First-principles data

We ran RPBE//r2SCAN+rVV10 on the reaction HF(g) → HF(surface, split or whole) on tetragonal SrTiO₃(001) with a SrO top layer, initially bare, after 2.5 HF per nm² are adsorbed (1.21 nm² surface cell) (remark: not checked against measurements) and found that its mean reaction energy (from zero up to this coverage) is -1.84 eV and its mean reaction energy (from 0.8 per nm² up to this coverage) is -1.78 eV. When the reaction 1/2 H2(g) → H(surface) on cubic-phase TaN (100) surface, bare before adsorption, with 1.3 × 10¹⁴ H atoms/cm² adsorbed (0.77 nm² surface cell) is calculated with r2SCAN+rVV10 (remark: not checked against measurements; the starting surface has a lower form), the mean reaction energy (from zero up to this coverage) is -0.48 eV. We ran r2SCAN+rVV10 on the reaction HCl(g) → HCl(surface, split or whole) on α-quartz SiO2(10-10) with 7.6 vicinal silanols per nm², after adsorbing 3.1 HCl per nm² (1.31 nm² surface cell) (remark: not checked against measurements) and found that its mean reaction energy (from zero up to this coverage) is -0.46 eV and its mean reaction energy (from 1.5 per nm² up to this coverage) is -0.48 eV. We ran rev-vdW-DF2//r2SCAN+rVV10 on the reaction NH3(g) → N(surface) + 3/2 H2(g) on (111) surface of CoSi₂, terminated by a Si-Co-Si trilayer and initially bare, after adsorbing 12.8 N per square nanometre (1.10 nm² surface cell) (remark: not checked against measurements; a rebuilt layer, which a real surface needn't reach) and found that its mean reaction energy (from zero up to this coverage) is -0.42 eV. We ran r2SCAN+rVV10 on the reaction Br(g) → Br(surface) on bare Cu(111) following bromine adsorption, 18.2 × 10¹⁴ cm⁻² Br added (0.66 nm² surface cell) (remark: this method missed its lab check; a lower structure may exist; a rebuilt layer, which a real surface needn't reach) and found that its mean reaction energy (from zero up to this coverage) is -2.37 eV. When the reaction HI(g) → I(surface) + 1/2 H2(g) on initially bare Al(100), after adsorbing 0.8 I per nm² (1.27 nm² cell) is calculated with r2SCAN+rVV10 (remark: this method missed its lab check), the mean reaction energy (from zero up to this coverage) is -1.38 eV. We ran rev-vdW-DF2//r2SCAN+rVV10 on the reaction NH2(surface) + 1/2 Cl2(g) → Cl(surface) + 1/2 N2(g) + H2(g) on β-Si₃N₄(10-10) with 4.5 NH₂ per nm² and 4.5 NH per nm², after exchanging 1.5 NH₂ per nm² for Cl (1.32 nm² surface cell) (remark: not checked against measurements) and found that its mean reaction energy (from zero up to this coverage) is -0.31 eV. We ran rev-vdW-DF2//r2SCAN+rVV10 on the reaction H(g) → H(surface) on H-adsorbed GaN(10-10) (θ = 6.1 H/nm², initially adsorbate-free surface) (0.99 nm² surface cell) (remark: not checked against measurements) and found that its mean reaction energy (from zero up to this coverage) is -3.31 eV.